DFT results

With r²SCAN+SOC, we obtain for a neutral Al vacancy in AlMo2 (P-3m1) (cell size N_atoms = 27) a density of states within about 0.4 eV of the Fermi level of 0.497 states/eV per atom.
Calculations on Nb11Ta (P2/m) with r2SCAN meta-GGA yield a volume of 18.0 Å³/atom.